DFT results

GFN1-xTB (tight binding) run on monoclinic HfO8Ti3 (C2/m), +1.2% biaxial strain parallel to (001) finished: strain energy = 2.069 meV atom⁻¹, mean in-plane stress σ∥ (positive = tensile) = 2.866 GPa
r²SCAN+D3(BJ)-ATM run on orthorhombic NbS8VW2 (Pmm2), -1.6% biaxial strain parallel to (010) finished: near-Fermi-level density of states (DOS, window half-width ≈ 0.4 eV) = 0.178 states/eV per atom, electron spin polarization in an energy window around EF = -28.44 %, max. atomic spin moment ms = 1.000 μB
DFT-PBEsol run on rhombohedral CdO6Si2Zn (R3), external pressure of 10 GPa finished: lattice constant a = 4.783 angstrom, c-axis length = 14.07 angstrom, ρ = 5.896 g cm⁻³, average nearest-neighbour interatomic distance = 1.823 angstrom, ⟨dNN⟩ (Si site, 6-fold coordination) = 1.788 angstrom
DFT-PBEsol run on trigonal NiPtRu2 (P3m1) finished: near-Fermi-level density of states (DOS, window half-width ≈ 0.2 eV) = 1.295 states/eV per atom, Fermi-surface average of vF = 3.149 10⁵ m/s
PBE+D3(BJ) run on In8SSe5Te2, 2D form, -1.5% in-plane uniaxial strain perpendicular to the shortest lattice vector finished: ionization potential (IP) = 5.8 eV
DFT-PBEsol run on monoclinic Ag2Bi2S3Te3 (Cm) (remark: doubtful: the gap is so narrow that the bands may be crossed or inverted) finished: calculated min. direct gap = 0.290 eV
PBE+D3(BJ) run on trigonal AlBN2 (P-3m1) finished: calculated VBM–CBM gap = 2.1 eV
DFT-r2SCAN run on rhombohedral InO6ScZn3 (R3m) finished: electron band mass = 0.26 m₀
DFT-PBEsol run on ZnV2O6 (C2), +0.75% biaxial strain in the (001) plane (remark: doubtful) finished: volume = 13 Å^3/atom
MACE-MPA-0 (machine-learned potential) run on AuMn2NiO4 (Pmmm) finished: volume = 12 Å^3/atom
DFT (LDA) run on orthorhombic InSe4V (Pmn2_1), -1.6% biaxial strain parallel to (001) (remark: doubtful: the average over energy may be far from the value at the Fermi level itself, and can even change the other way) finished: near-Fermi-level density of states (DOS, window half-width ≈ 0.4 eV) = 0.549 states/eV per atom
SevenNet-0 (machine-learned potential) run on tetragonal titanium orthosilicate (TiSiO4) (P-42_1m) (remark: without LO-TO splitting) finished: maximum zone-center phonon frequency (no LO-TO splitting) = 852 cm-1
SevenNet-l3i5 (machine-learned potential) run on orthorhombic CoFe3 (Cmmm), +3% [010] uniaxial strain, lateral dimensions fixed finished: strain energy = 6.224 meV atom⁻¹, uniaxial stress (+ tensile, − compressive) = 6.095 GPa
DFT-PBE run on tetragonal B2LiNaO4 (I-4), external pressure of 3 GPa (remark: doubtful) finished: harmonic average of the effective mass of holes over crystal directions = 3.323 m₀
MACE-MPA-0 (machine-learned potential) run on rhombohedral AlGaO3 (R32) finished: volume = 9 Å^3/atom
DFT (LDA) run on cubic magnesium arsenide (Mg3As2) (Pn-3m), (001) biaxial strain, ε∥ = +2.4%, ε⊥ = 0 finished: calculated VBM–CBM gap = 0.4 eV [expt.: unstrained Mg3As2 (cubic, Ia-3): band gap 2.6 eV]